At the DFT-r2SCAN level, Ge2 Ru1 Tb2 [C2/m] (remark: 4f moments left out) shows a magnetic moment of 0.0 μB per atom.

According to DFT-r2SCAN, Ta4NiB [P4/nbm] has a magnetic moment of 0.0 μB per atom.

According to r²SCAN+rVV10, Cd3 Pd1 Sr4 [P4/mmm] has a magnetic moment of 0.0 μB per atom.

At the DFT-r2SCAN level, Na4PbO4 [P-1] shows a magnetic moment of 0.0 μB per atom.

At the DFT-r2SCAN level, Re2FeSi [Imm2] (remark: the magnetic order is undecided) shows a magnetic moment of 0.5 μB per atom.

At the DFT-r2SCAN level, Ag1 Ga1 Mg2 Te4 [Pmn2<sub>1</sub>] shows a magnetic moment of 0.0 μB per atom.

According to DFT-r2SCAN, U2Ru5In [Pbam] has a magnetic moment of 0.0 μB per atom.

At the DFT-PBEsol level, ScHf6N [C2/c] shows a magnetic moment of 0.0 μB per atom.